crystal & system & method & remark & result \\
\hline
SiH2(NEt2)2 adsorbed on amorphous InGaZnO4 with 6.9 OH per nm² & coverage 0.43 per nm², intact & r2SCAN+rVV10 & one small patch, and a learned potential made the glass; the surface is metastable, as it has a lower form; at best metastable, as a reacted form is lower in r2SCAN+rVV10; a bond of the surface opens & shortest bond from adsorbate N to surface Ga 1.99 Å; shortest bond from adsorbate Si to surface O 1.71 Å; largest change in Si-N bond length on adsorption 0.275 Å; largest change in C-N bond length on adsorption 0.042 Å; largest change in Si-H bond length on adsorption 0.042 Å \\
clean GaN(10-10) with adsorbed NH2 & intact molecule, surface coverage 1.01 nm^-2 & r2SCAN+rVV10 & - & shortest bond from adsorbate N to surface Ga 2.01 Å; largest change in N-H bond length on adsorption -0.010 Å \\